Simulation summary

Calculations on Mg3Zn4CdS2Se2Te4 [P1] with GGA-PBEsol yield an energy relative to the composition-weighted average of Zn₂Cd₂SSeTe₂ and Mg₂Zn₂SSeTe₂ in their P-4 forms of -0.148 meV/atom and a harmonic mean of the directional hole effective masses of 0.357 m₀.